Simulation summary

optB88-vdW gives TiCu2Ga5 (space group I4/mmm) (remark: doubtful: it includes the strain energy of another functional's geometry) a formation energy of -0.09 eV/atom.